Computed values

CrCo5 (space group P4/mmm) by MEAM (force field) => shear modulus (Hill average) 71.41 GPa, Young's modulus (Hill average) 190.9 GPa, elastic constant C11 319.3 GPa, elastic constant C12 111.7 GPa, elastic constant C13 159.1 GPa, elastic constant C33 258.5 GPa
MoRu3 (space group Pmmn) by PBEsol => resistivity at 300 K 20 μΩ cm
ScIn2SbTe6 (space group Pm) by r²SCAN+rVV10 => mean electron effective mass 0.48 electron masses
Y2In3Ga3N8 (space group P3m1) by LDA => mean electron effective mass 0.13 electron masses
Rb6Cl2IBr3 (space group C2) by r2SCAN => volume 41 Å³ per atom
Pb5Hg2S6Se (space group Imm2) by HSE06 => theoretical band gap 1.3 eV
AgSbTe (space group C2/c) by PBEsol (remark: doubtful: two programs disagree under PBEsol) => volume 27 Å³ per atom
Ba2FeO3 (space group Immm) by PET-OMat-S (machine-learned potential) (remark: without LO-TO splitting) => highest zone-center phonon frequency 421 cm⁻¹
Co3PdSi4 (space group R3) by r2SCAN => formation energy -0.4 eV per atom
ZrSnPtS6 (space group P3m1), +0.75% [11-20]/[1-100] shear strain by PET-MAD-S 1.6+D3(BJ) (machine-learned potential) => energy relative to the unstrained cell 0.200 meV/atom, shear stress 0.417 GPa
Ca2Br7Cl (space group P1) by PBEsol => hole mass (harmonic mean over directions) 1.439 m_e, shear modulus (Hill average) 7.90 GPa, Young's modulus (Hill average) 20.17 GPa, highest zone-centre vibration of the computed cell 285.2 cm⁻¹, energy of mixing from CaCl4 and CaBr4 in the P-1 structure 22.70 meV/atom, Poisson's ratio (Hill average) 0.277
Nb4SnC2P (space group P-6m2) by HISS => volume 14 Å³ per atom
SrCO3 (strontium carbonate) (space group R3m), +2% strain along [1-100], no Poisson relaxation by r2SCAN => mean distance to the nearest neighbour 1.540 Å, shortest distance from Sr to its first shell of neighbours 2.552 Å, longest distance from Sr to its first shell of neighbours 2.775 Å
MgLaAg2Al (space group I-4m2) by HSE06 (remark: without LO-TO splitting) => highest zone-center phonon frequency 255 cm⁻¹
Fe2CoSn3 (space group Cmmm) by HSE06 => volume 19 Å³ per atom
3R-molybdenum(IV) sulfide (space group R3m) by HISS+SOC => theoretical band gap 1.4 eV
HgF2 (mercury(II) fluoride) (space group Fm-3m) by GW (G0W0@PBE) => theoretical smallest direct gap 2.680 eV
PbSnSSe (space group R3m) by LDA => formation energy -0.5 eV per atom
YAgTe2 (space group P-42_1m) by PBE0 => theoretical band gap 2.2 eV
V2TiSiC4 (space group P3m1) by HSE06 (remark: without LO-TO splitting) => highest zone-center phonon frequency 773 cm⁻¹
Fr4AuBr3 (space group Cmmm) by PBEsol => formation energy -1.4 eV per atom
La3Cd2Sn2 (space group Immm) by MACE-MPA-0 (machine-learned potential) => elastic Debye temperature 186.0 K
Ba6Bi3IBr2 (space group C2/m) by HSE06 => formation energy -1.6 eV per atom
Sc2Ga (space group I4/mmm) by MACE-MPA-0 (machine-learned potential) => bulk modulus 66 GPa